Simulation summary

orthorhombic As<sub>2</sub>BiPd<sub>7</sub> (Fmmm), neutral point defect Pd<sub>As</sub>, 30-atom cell by r2SCAN+SOC -> density of states within about 0.4 eV of the Fermi level 0.486 states/eV per atom
TaRuCoPt (Pmmm) by DFT (LDA) -> density of states within about 0.4 eV of the Fermi level 0.798 states/eV per atom